Simulation summary

Al5Pd6 (space group C2/m, No. 12), cadmium replacing palladium (13-fold site), 1/18 substitution by r²SCAN+SOC (remark: doubtful: a label or description may not fit the structure that was computed) → density of states N(E) averaged over approximately EF ± 0.4 eV 0.366 states/eV per atom
Pt4Se3S (space group P-1) by r2SCAN meta-GGA → harmonic mean of the directional hole effective masses 0.685 m_e, mixing energy relative to PtS and PtSe in the P42/m structure 4.356 meV per atom
ordered In0.25Ga0.75As0.125P0.125Sb0.75 (space group Imm2, No. 44) by DFT-LDA → computed energy band gap 0.0 eV
CoMn3 (space group P4/mmm, No. 123), (110) face, 7.9 Å thick film by DFT (PBEsol) (remark: doubtful) → mean nearest-neighbour (NN) spacing 2.376 Å, extent of the slab's atomic coordinates along the surface normal 6.120 Å, shortest interatomic distance 2.326 Å